Calculated properties

Q: What does r2SCAN give for Y5ScAl6 (Immm)?
A: The hyperbolic window width is 0.00 eV and the mean imaginary part of the interband dielectric function from 800 to 2500 nm is 22.